Relaxed structures from a DFT study of a regular C-O bond near the interface of SiO2 on 4H-SiC(1-100)

They can include metastable forms and reference structures, such as a clean host or a free molecule. Learned potentials proposed many of the starting structures, and made any amorphous part.

A reaction's end (C80FH5O69Si112), relaxed in r2SCAN:
267
Lattice="12.3112 0 0 0 10.0772 0 -0.1149 0.7693 25.09" pbc="T T T"
C 4.618 7.195 0.149
Si 7.632 5.169 0.182
Si 4.54 5.281 0.167
C 7.771 7.073 0.204
C 1.502 7.184 0.235
H 3.047 10.031 0.17
Si 10.762 5.145 0.343
Si 1.491 5.294 0.308
C 10.753 7.037 0.366
C 6.086 4.579 1.05
Si 6.108 2.695 1.133
Si 3.039 2.785 1.115
C 9.164 4.543 1.121
Si 3.068 7.765 1.125
Si 6.174 7.775 1.051
Si -0.004 2.653 1.153
Si 9.197 2.699 1.22
C 0.001 4.538 1.17
C 3.047 4.679 1.179
Si 9.225 7.761 1.194
Si 12.293 7.762 1.177
C 3.055 9.633 1.194
C 12.246 9.64 1.188
C 6.179 9.658 1.156
C 9.204 9.656 1.174
Si 1.51 0.197 2.036
Si 4.604 0.206 2.017
C 1.54 2.089 2.025
C 4.563 2.104 1.999
Si 7.677 0.192 2.084
Si 10.735 0.188 2.09
C 7.646 2.089 2.063
C 10.755 2.083 2.067
Si 6.121 5.22 2.871
Si 9.192 5.214 2.909
Si 12.294 5.203 2.943
Si 3.057 5.252 2.942
C -0.014 7.104 2.938
C 3.065 7.14 2.914
C 6.16 7.119 2.851
C 9.22 7.11 2.945
Si 1.524 2.708 3.81
Si 4.582 2.712 3.792
Si 7.664 2.708 3.823
Si 10.753 2.705 3.829
C 1.523 4.598 3.837
C 4.596 4.602 3.801
C 7.656 4.596 3.797
C 10.739 4.593 3.812
Si 1.524 7.749 3.819
Si 7.676 7.737 3.807
Si 10.759 7.734 3.832
Si 4.614 7.754 3.779
C 1.511 9.637 3.817
C 4.606 9.643 3.8
C 7.68 9.626 3.842
C 10.747 9.623 3.849
Si -0.02 0.186 4.718
Si 3.058 0.186 4.694
Si 6.136 0.188 4.702
Si 9.215 0.183 4.729
C -0.018 2.083 4.706
C 3.055 2.082 4.694
C 6.124 2.082 4.685
C 9.212 2.081 4.712
Si 1.515 5.227 5.612
Si 4.598 5.228 5.579
Si 7.67 5.227 5.581
Si 10.747 5.226 5.592
C 1.521 7.122 5.604
C 4.607 7.125 5.569
C 7.678 7.119 5.586
C 10.757 7.117 5.606
Si -0.026 2.707 6.48
Si 3.052 2.706 6.466
Si 6.135 2.705 6.452
Si 9.22 2.706 6.486
C 3.062 4.596 6.491
C 6.13 4.593 6.46
C 9.214 4.596 6.479
C 12.278 4.597 6.495
Si -0.022 7.742 6.5
Si 3.067 7.742 6.479
Si 6.143 7.746 6.469
Si 9.218 7.744 6.488
C -0.022 9.63 6.495
C 3.055 9.631 6.475
C 6.142 9.633 6.475
C 9.223 9.632 6.5
C 4.599 2.078 7.32
C 7.674 2.08 7.347
Si 4.599 10.259 7.348
C 1.506 2.08 7.355
C 10.76 2.088 7.394
Si 1.514 10.262 7.373
Si 7.681 10.263 7.367
Si 10.76 10.266 7.395
Si 6.133 5.225 8.229
C 6.153 7.117 8.241
Si 3.062 5.223 8.279
Si 9.218 5.228 8.261
Si 12.27 5.225 8.28
C -0.03 7.118 8.288
C 3.068 7.117 8.268
C 9.221 7.121 8.267
Si 1.496 2.697 9.124
Si 4.606 2.705 9.07
Si 7.676 2.707 9.114
C 7.665 4.595 9.095
Si 4.63 7.731 9.139
Si 7.685 7.748 9.149
C 4.607 9.615 9.115
C 7.691 9.633 9.141
Si 10.761 2.712 9.185
C 1.498 4.587 9.15
C 4.618 4.593 9.163
C 10.737 4.604 9.212
Si 1.52 7.742 9.155
Si 10.739 7.747 9.189
C 1.509 9.629 9.156
C 10.765 9.636 9.178
C 3.067 2.046 9.904
C 6.123 2.069 9.948
C 9.204 2.078 10.018
Si 3.072 10.224 10.001
Si 6.14 10.262 9.988
Si 9.225 10.272 10.049
C -0.003 2.095 10.108
Si -0.017 10.267 10.09
Si 7.657 5.236 10.843
Si 1.489 5.234 10.92
C 1.523 7.125 10.937
C 4.67 7.112 10.927
C 7.688 7.133 10.935
Si 4.659 5.22 10.977
Si 10.726 5.256 11.022
C 10.719 7.149 11.003
Si 3.064 2.704 11.594
Si 6.093 2.678 11.697
C 3.045 4.587 11.742
Si 9.22 2.685 11.79
C 9.128 4.561 11.775
Si 3.117 7.694 11.775
Si -0.025 7.756 11.828
Si 6.18 7.799 11.826
C 3.088 9.566 11.783
C 6.149 9.672 11.755
C 9.229 9.692 11.841
Si -0.009 2.752 11.925
C 6.218 4.55 11.854
C -0.037 4.644 11.934
Si 9.178 7.816 11.884
C -0.015 9.622 11.897
C 1.643 2.041 12.613
C 4.545 2.088 12.571
C 7.615 2.114 12.628
Si 4.606 10.27 12.643
C 10.74 2.089 12.704
Si 1.582 10.209 12.678
Si 7.657 10.325 12.673
Si 10.762 10.297 12.811
O 8.706 4.94 13.15
O 3.275 6.925 13.236
O 12.247 7.086 13.331
Si 2.993 5.332 13.449
Si 7.162 4.448 13.526
O 6.372 7.489 13.456
O 8.959 7.559 13.515
Si 0.076 5.484 13.635
H 10.682 2.481 13.728
O 2.195 2.513 13.918
O 7.306 2.831 13.88
Si 3.857 2.781 14.109
H 4.635 9.827 14.052
O 1.569 5.211 14.198
O 1.768 9.703 14.202
O 7.598 9.718 14.188
O 4.029 4.408 14.313
Si 7.638 8.088 14.342
O 10.77 9.839 14.383
H 1.127 2.188 14.792
O 11.375 5.046 14.815
O 6.651 5.111 14.874
F 0.234 1.911 15.072
O 4.237 2.08 15.484
Si 1.743 9.041 15.672
O 2.744 7.757 15.769
O 7.591 7.812 15.935
Si 11.116 9.447 15.925
O 0.21 8.628 15.987
Si 11.261 4.688 16.396
Si 6.089 5.179 16.387
O 5.051 6.428 16.419
O 10.823 3.147 16.594
O 9.915 8.591 16.558
O 2.29 10.153 16.731
Si 3.965 7.536 16.828
O 11.257 0.601 16.947
Si 4.169 2.84 16.921
O 5.421 3.829 16.978
O 2.864 3.785 17.052
O 0.395 4.905 17.143
O 10.084 5.549 17.079
O 4.611 9.033 17.086
Si 8.469 8.349 17.236
O 7.388 5.265 17.296
Si 11.562 2.045 17.519
O 0.82 2.395 17.74
Si 3.585 10.161 17.719
Si 1.459 3.879 17.837
O 4.179 1.579 17.939
O 7.776 9.665 17.946
Si 8.771 5.559 18.031
O 3.262 7.096 18.226
O 8.606 7.164 18.37
O 10.966 2.188 19.012
O 8.905 4.391 19.17
O 3.168 9.597 19.181
O 1.78 4.294 19.366
Si 8.025 10.224 19.486
Si 3.334 8.021 19.559
O 9.594 9.798 19.614
O 7.902 1.806 19.776
O 4.819 7.798 20.145
Si 8.561 3.266 20.33
O 11.698 8.176 20.351
O 2.089 7.613 20.476
O 7.014 9.34 20.458
Si 11.251 2.183 20.597
Si 10.667 9.387 20.746
Si 1.196 4.337 20.874
O 0.391 5.744 21.047
O 11.516 0.655 21.084
O 0.183 3.094 21.073
Si 0.611 7.351 21.068
Si 6.118 8.09 21.058
O 9.876 2.816 21.175
O 6.942 6.699 21.231
O 7.751 4.195 21.428
O 2.445 4.156 21.93
O 9.662 8.976 21.936
Si 7.792 5.659 22.155
O 9.24 6.423 22.352
O 5.504 8.358 22.525
O 0.621 7.895 22.578
Si 9.375 7.892 23.064
O 2.943 8.963 23.108
Si 2.751 4.511 23.479
Si 1.413 8.792 23.642
Si 4.481 8.934 23.609
O 4.102 5.422 23.746
O 7.302 5.481 23.707
O 0.78 10.307 23.683
O 4.965 10.503 23.74
O 7.652 0.901 23.854
O 10.503 0.871 23.886
O 1.465 5.423 23.899
O 8.002 8.247 23.903
H 10.707 5.495 24.024
O 10.655 8.13 24.039
Si 11.992 1.039 24.559
Si 6.178 1.121 24.551
Si 9.077 1.207 24.594
O 2.868 3.264 24.557
O 5.969 2.731 24.743
O -0.084 2.659 24.762
O 9.088 2.829 24.808

A reaction's end (C80FH5O69Si112), relaxed in r2SCAN:
267
Lattice="12.3112 0 0 0 10.0772 0 -0.1149 0.7693 25.09" pbc="T T T"
Si 7.612 5.161 0.184
Si 4.514 5.275 0.178
C 7.75 7.066 0.201
C 1.47 7.168 0.234
C 4.588 7.187 0.159
H 3.012 10.021 0.175
Si 1.462 5.277 0.305
Si 10.73 5.133 0.355
C 10.729 7.026 0.381
Si 6.076 2.687 1.139
Si 3.01 2.775 1.118
C 9.134 4.533 1.135
C 6.06 4.572 1.052
Si 3.035 7.753 1.128
Si 6.146 7.768 1.052
Si 12.276 2.638 1.158
Si 9.163 2.689 1.232
C 12.284 4.524 1.173
C 3.017 4.668 1.183
Si 12.266 7.748 1.19
Si 9.196 7.751 1.201
C 3.021 9.621 1.199
C 6.146 9.65 1.161
C 9.17 9.646 1.185
C 12.214 9.626 1.195
Si 1.478 0.185 2.043
Si 4.57 0.196 2.023
C 1.51 2.078 2.031
C 4.53 2.095 2.007
Si 7.64 0.183 2.094
Si 10.703 0.176 2.098
C 7.608 2.079 2.072
C 10.724 2.071 2.074
Si 3.021 5.242 2.947
Si 6.087 5.211 2.875
Si 9.156 5.203 2.92
Si 12.261 5.19 2.949
C 3.029 7.13 2.919
C 6.125 7.11 2.853
C 12.264 7.091 2.949
C 9.183 7.1 2.953
Si 1.491 2.697 3.817
Si 4.543 2.702 3.801
Si 7.619 2.698 3.833
Si 10.718 2.694 3.837
C 1.488 4.587 3.844
C 4.56 4.593 3.807
C 7.616 4.586 3.805
C 10.704 4.581 3.818
Si 1.49 7.738 3.828
Si 4.577 7.744 3.783
Si 7.636 7.728 3.814
Si 10.723 7.723 3.84
C 1.476 9.626 3.824
C 4.568 9.633 3.806
C 7.638 9.616 3.85
C 10.711 9.612 3.857
Si 3.021 0.175 4.704
Si 6.092 0.178 4.715
Si 9.174 0.172 4.733
Si 12.256 0.175 4.725
C 3.019 2.072 4.707
C 6.077 2.073 4.704
C 9.168 2.07 4.71
C 12.26 2.072 4.714
Si 1.477 5.216 5.619
Si 4.556 5.219 5.586
Si 7.622 5.217 5.588
Si 10.706 5.214 5.599
C 1.483 7.111 5.612
C 4.566 7.115 5.574
C 7.631 7.109 5.593
C 10.716 7.106 5.614
Si 3.01 2.697 6.482
Si 6.078 2.695 6.477
Si 9.167 2.696 6.479
Si 12.249 2.696 6.489
C 3.021 4.587 6.501
C 6.082 4.583 6.473
C 9.168 4.585 6.479
C 12.239 4.585 6.501
Si 3.028 7.732 6.487
Si 6.096 7.736 6.48
Si 9.172 7.733 6.491
Si 12.251 7.732 6.506
C 3.015 9.62 6.485
C 6.091 9.625 6.489
C 9.175 9.621 6.503
C 12.252 9.621 6.502
C 1.474 2.07 7.378
C 4.537 2.07 7.367
C 7.624 2.07 7.352
C 10.705 2.075 7.369
Si 1.478 10.252 7.385
Si 4.548 10.251 7.373
Si 7.633 10.254 7.374
Si 10.714 10.254 7.389
Si 6.08 5.214 8.244
Si 3.019 5.213 8.291
Si 9.166 5.219 8.259
Si 12.229 5.214 8.284
C 3.029 7.107 8.277
C 6.102 7.108 8.254
C 9.17 7.11 8.268
C 12.242 7.108 8.292
Si 4.53 2.695 9.136
Si 7.618 2.698 9.117
Si 10.692 2.702 9.141
C 7.616 4.586 9.101
C 4.549 9.612 9.144
C 7.638 9.623 9.148
Si 1.457 2.686 9.154
C 1.456 4.576 9.159
C 4.566 4.585 9.188
C 10.685 4.593 9.2
Si 1.484 7.731 9.161
Si 4.582 7.725 9.161
Si 7.636 7.738 9.157
Si 10.693 7.733 9.181
C 1.472 9.62 9.167
C 10.714 9.62 9.167
C 6.069 2.059 9.965
C 9.153 2.07 10.001
C 12.22 2.075 10.031
Si 6.088 10.252 10.007
Si 9.178 10.262 10.04
C 2.989 2.049 10.052
Si 3.017 10.225 10.051
Si 12.243 10.248 10.072
Si 1.454 5.219 10.927
Si 7.612 5.228 10.85
C 1.492 7.112 10.939
C 7.646 7.123 10.943
Si 4.614 5.212 11.002
Si 10.678 5.246 11.008
C 4.629 7.108 10.954
C 10.677 7.133 10.989
Si 6.057 2.673 11.708
Si 3.006 2.714 11.807
Si 9.171 2.675 11.771
Si 12.185 2.722 11.791
C 3.003 4.584 11.771
C 9.087 4.556 11.778
Si 3.074 7.687 11.806
Si 12.247 7.736 11.805
C 3.035 9.573 11.837
C 6.103 9.663 11.775
C 9.186 9.678 11.826
C 6.18 4.544 11.867
C 12.221 4.618 11.911
Si 6.147 7.792 11.852
Si 9.145 7.805 11.873
C 12.249 9.595 11.874
C 1.407 2.021 12.62
C 7.591 2.107 12.606
C 4.558 2.087 12.671
C 10.687 2.06 12.674
Si 1.503 10.181 12.719
Si 4.572 10.267 12.697
Si 7.623 10.324 12.661
Si 10.724 10.265 12.783
O 8.671 4.966 13.15
O 3.238 6.905 13.256
O 12.228 7.067 13.301
Si 7.137 4.446 13.541
Si 2.969 5.304 13.469
O 6.379 7.494 13.484
O 8.963 7.571 13.512
Si 0.052 5.468 13.616
H 10.672 2.489 13.684
F 0.975 2.543 13.946
O 7.342 2.83 13.857
H 4.622 9.782 14.091
O 1.535 5.177 14.188
O 1.638 9.667 14.246
O 7.596 9.739 14.184
O 3.973 4.369 14.319
Si 7.655 8.113 14.345
Si 4.246 2.739 14.367
O 10.815 9.785 14.351
O 11.379 5.131 14.85
H 2.116 2.078 14.934
O 6.528 5.049 14.877
O 3.049 1.86 15.012
O 5.26 2.567 15.603
O 2.848 7.729 15.738
Si 1.766 8.953 15.697
O 7.686 7.868 15.94
Si 11.219 9.413 15.885
O 0.236 8.469 15.996
Si 11.484 4.741 16.42
O 11.11 3.168 16.507
Si 6.259 5.247 16.468
O 5.242 6.523 16.498
O 11.625 0.669 16.683
O 9.979 8.753 16.656
Si 4.074 7.58 16.815
O 2.278 10.037 16.8
Si 4.553 2.993 17.021
O 3.166 3.859 17.035
O 7.771 5.306 16.974
O 4.684 9.096 17.017
O 0.668 4.94 17.055
O 10.404 5.558 17.291
Si 8.525 8.394 17.261
Si 11.83 2.051 17.427
O 5.64 4.109 17.473
O 1.083 2.431 17.606
Si 3.652 10.205 17.668
O 4.29 1.609 17.827
Si 1.732 3.915 17.759
Si 8.952 5.582 18.006
O 7.778 9.662 17.995
O 3.333 7.18 18.207
O 8.693 7.173 18.357
O 11.193 2.085 18.9
O 8.884 4.397 19.128
O 3.322 9.682 19.173
O 1.949 4.287 19.322
Si 3.401 8.099 19.543
Si 8.042 10.232 19.525
O 9.62 9.834 19.634
O 7.913 1.816 19.789
O 4.861 7.812 20.162
Si 8.598 3.276 20.297
O 11.724 8.188 20.323
O 2.122 7.729 20.434
Si 11.36 2.17 20.505
O 7.053 9.345 20.516
Si 10.706 9.399 20.748
Si 1.297 4.348 20.801
O 0.497 5.762 20.942
O 9.977 2.829 21.023
O 0.274 3.106 20.972
Si 0.66 7.377 21.019
O 11.571 0.663 21.075
Si 6.144 8.091 21.094
O 6.964 6.693 21.25
O 7.833 4.189 21.437
O 2.486 4.163 21.921
O 9.712 8.977 21.944
Si 7.826 5.654 22.164
O 9.266 6.429 22.358
O 0.631 7.868 22.55
O 5.505 8.342 22.555
Si 9.397 7.897 23.07
O 2.923 8.954 23.117
Si 2.743 4.505 23.48
Si 1.388 8.771 23.637
Si 4.46 8.923 23.619
O 7.318 5.465 23.708
O 0.741 10.282 23.682
O 4.936 10.494 23.744
O 4.088 5.42 23.757
O 7.621 0.892 23.862
O 10.468 0.861 23.894
O 1.446 5.405 23.895
O 8.016 8.243 23.904
H 10.67 5.483 24.037
O 10.67 8.124 24.056
Si 11.96 1.02 24.564
Si 6.146 1.114 24.557
Si 9.044 1.197 24.606
O 2.849 3.256 24.559
O 5.937 2.724 24.748
O -0.112 2.64 24.768
O 9.054 2.819 24.82

A reaction's end (C80FH5O69Si112), relaxed in HSE06:
267
Lattice="12.3112 0 0 0 10.0772 0 -0.1149 0.7693 25.09" pbc="T T T"
Si 7.631 5.166 0.193
Si 4.537 5.278 0.18
C 7.774 7.071 0.21
C 4.619 7.192 0.162
H 3.048 10.026 0.184
Si 1.49 5.292 0.325
C 1.502 7.181 0.25
Si 10.759 5.143 0.363
C 10.752 7.035 0.374
Si 6.108 2.69 1.148
Si 3.038 2.784 1.125
C 9.161 4.539 1.136
C 6.084 4.575 1.06
Si 3.069 7.76 1.138
Si 6.177 7.769 1.063
Si -0.005 2.646 1.167
Si 9.196 2.694 1.236
C 0 4.533 1.184
C 3.046 4.676 1.191
Si 9.225 7.754 1.208
Si 12.291 7.757 1.19
C 3.055 9.628 1.207
C 9.203 9.65 1.193
C 12.246 9.636 1.206
C 6.18 9.653 1.173
Si 1.511 0.192 2.049
Si 4.604 0.201 2.029
C 1.541 2.085 2.035
C 4.561 2.1 2.007
Si 7.677 0.187 2.099
Si 10.734 0.183 2.104
C 7.644 2.083 2.074
C 10.754 2.078 2.078
Si 6.12 5.215 2.878
Si 9.191 5.209 2.919
C 3.065 7.136 2.924
C 6.16 7.114 2.86
C 12.296 7.098 2.948
Si 3.056 5.249 2.953
Si 12.294 5.198 2.953
C 9.219 7.105 2.956
Si 1.524 2.704 3.816
Si 4.581 2.707 3.797
Si 7.663 2.704 3.83
Si 10.753 2.701 3.836
C 1.522 4.594 3.844
C 4.596 4.598 3.807
C 7.654 4.592 3.803
C 10.738 4.588 3.818
Si 1.524 7.744 3.826
Si 4.615 7.75 3.786
Si 7.675 7.732 3.815
Si 10.759 7.729 3.84
C 1.511 9.632 3.825
C 4.606 9.638 3.808
C 7.68 9.62 3.852
C 10.747 9.617 3.858
Si -0.02 0.181 4.723
Si 3.058 0.181 4.698
Si 6.135 0.184 4.707
Si 9.215 0.179 4.734
C -0.019 2.078 4.708
C 3.054 2.077 4.697
C 6.122 2.077 4.686
C 9.211 2.076 4.715
Si 1.514 5.223 5.615
Si 4.598 5.224 5.582
Si 7.669 5.223 5.584
Si 10.746 5.222 5.595
C 1.52 7.117 5.609
C 4.607 7.121 5.572
C 7.678 7.114 5.59
C 10.756 7.112 5.611
Si -0.026 2.703 6.479
Si 3.051 2.702 6.464
Si 6.134 2.701 6.45
Si 9.219 2.702 6.485
C 3.061 4.593 6.492
C 6.129 4.588 6.46
C 9.214 4.591 6.478
C 12.277 4.593 6.495
Si -0.022 7.738 6.502
Si 3.067 7.738 6.48
Si 6.143 7.742 6.47
Si 9.218 7.739 6.489
C -0.022 9.626 6.496
C 3.055 9.627 6.476
C 6.141 9.629 6.476
C 9.224 9.628 6.502
C 1.506 2.075 7.349
C 4.598 2.073 7.314
C 7.673 2.076 7.341
Si 4.598 10.256 7.345
C 10.76 2.084 7.39
Si 1.514 10.258 7.37
Si 7.681 10.26 7.364
Si 10.76 10.262 7.393
Si 6.132 5.222 8.225
C 6.152 7.113 8.238
Si 3.061 5.219 8.276
Si 9.218 5.225 8.256
Si 12.268 5.222 8.277
C -0.031 7.114 8.286
C 3.068 7.113 8.266
C 9.22 7.117 8.265
Si 1.495 2.692 9.115
Si 4.606 2.701 9.061
Si 7.676 2.704 9.105
C 1.496 4.583 9.143
C 7.665 4.592 9.086
Si 1.519 7.738 9.15
Si 4.63 7.727 9.133
Si 7.684 7.745 9.143
C 4.606 9.611 9.108
C 7.691 9.629 9.134
Si 10.761 2.708 9.177
C 4.617 4.59 9.156
C 10.735 4.601 9.207
Si 10.738 7.743 9.184
C 1.508 9.624 9.15
C 10.766 9.632 9.172
C 3.066 2.041 9.889
C 6.122 2.065 9.934
C 9.203 2.075 10.005
Si 3.071 10.221 9.991
Si 6.139 10.26 9.975
Si 9.225 10.27 10.039
C -0.003 2.09 10.096
Si -0.016 10.262 10.083
Si 7.657 5.233 10.831
Si 1.484 5.23 10.909
C 1.521 7.12 10.928
C 4.672 7.109 10.919
C 7.687 7.131 10.925
Si 4.659 5.218 10.964
Si 10.722 5.251 11.014
C 10.716 7.145 10.994
Si 3.063 2.701 11.575
Si 6.093 2.675 11.679
C 3.043 4.584 11.724
C 6.149 9.675 11.739
Si 9.218 2.683 11.774
C 6.217 4.546 11.837
C 9.124 4.561 11.772
Si -0.027 7.75 11.816
Si 3.116 7.69 11.761
Si 6.182 7.802 11.815
C 3.088 9.562 11.771
C 9.229 9.693 11.828
Si -0.007 2.746 11.907
C -0.041 4.639 11.923
Si 9.175 7.818 11.87
C -0.013 9.618 11.888
C 1.646 2.041 12.601
C 4.543 2.089 12.553
C 7.614 2.119 12.615
Si 4.606 10.273 12.624
C 10.741 2.085 12.685
Si 1.585 10.207 12.667
Si 7.656 10.33 12.652
Si 10.763 10.295 12.798
O 8.7 4.936 13.126
O 3.273 6.92 13.217
O 12.24 7.078 13.314
Si 2.987 5.33 13.427
O 6.376 7.504 13.443
Si 7.16 4.443 13.504
O 8.955 7.566 13.498
Si 0.074 5.482 13.625
H 10.685 2.477 13.707
O 2.191 2.516 13.883
O 7.312 2.829 13.851
H 4.642 9.838 14.033
Si 3.848 2.786 14.087
O 1.567 5.212 14.176
O 1.775 9.709 14.193
O 7.599 9.729 14.166
O 4.02 4.409 14.291
Si 7.641 8.104 14.324
O 10.775 9.845 14.371
H 1.119 2.222 14.768
O 6.631 5.106 14.843
O 11.389 5.051 14.82
F 0.234 1.966 15.063
O 4.222 2.096 15.467
Si 1.752 9.047 15.663
O 2.751 7.762 15.765
O 7.604 7.838 15.917
Si 11.123 9.459 15.914
O 0.218 8.644 15.976
Si 11.278 4.694 16.401
Si 6.092 5.179 16.363
O 5.057 6.428 16.417
O 10.832 3.159 16.605
O 9.923 8.611 16.559
O 2.306 10.152 16.723
Si 3.972 7.538 16.822
O 11.271 0.617 16.925
Si 4.177 2.843 16.909
O 5.429 3.831 16.958
O 2.877 3.783 17.075
O 0.41 4.905 17.147
O 10.104 5.552 17.091
O 4.622 9.03 17.072
O 7.409 5.262 17.243
Si 8.476 8.36 17.226
Si 11.57 2.051 17.519
O 0.825 2.401 17.744
Si 3.604 10.161 17.703
Si 1.468 3.88 17.848
O 4.206 1.574 17.914
Si 8.771 5.559 18.01
O 7.786 9.667 17.952
O 3.273 7.109 18.222
O 8.6 7.162 18.343
O 10.975 2.176 19.01
O 8.873 4.394 19.153
O 3.192 9.608 19.167
O 1.78 4.293 19.377
Si 8.016 10.227 19.493
Si 3.339 8.035 19.552
O 9.579 9.801 19.644
O 7.89 1.81 19.778
O 4.812 7.8 20.156
Si 8.544 3.277 20.32
O 11.699 8.199 20.373
O 2.082 7.647 20.459
O 7 9.345 20.457
Si 11.242 2.197 20.595
Si 10.659 9.4 20.769
Si 1.193 4.348 20.882
O 0.406 5.764 21.044
O 11.495 0.676 21.101
O 0.166 3.116 21.073
Si 0.618 7.371 21.071
Si 6.108 8.099 21.066
O 9.866 2.838 21.154
O 6.931 6.711 21.251
O 7.743 4.21 21.422
O 2.432 4.16 21.947
O 9.666 8.974 21.962
Si 7.783 5.665 22.165
O 9.23 6.426 22.364
O 5.493 8.375 22.529
O 0.641 7.898 22.586
Si 9.372 7.888 23.082
O 2.943 8.98 23.137
Si 2.745 4.514 23.496
Si 4.481 8.941 23.626
O 7.304 5.48 23.718
Si 1.415 8.794 23.66
O 0.772 10.302 23.703
O 4.094 5.423 23.762
O 4.97 10.504 23.762
O 7.655 0.899 23.88
O 10.5 0.866 23.915
O 1.462 5.422 23.918
O 8.005 8.239 23.929
H 10.697 5.496 24.042
O 10.648 8.11 24.06
Si 11.989 1.035 24.581
Si 6.182 1.12 24.572
Si 9.077 1.205 24.619
O 2.864 3.268 24.57
O -0.085 2.651 24.781
O 5.971 2.727 24.761
O 9.089 2.825 24.828
